Calculated properties

- KBaHgBi [F-43m]: DFT-PBEsol volume 35 A^3/atom
- Sc2Si [P63/mmc]: SevenNet-l3i5 (machine-learned potential) volume 19 A^3/atom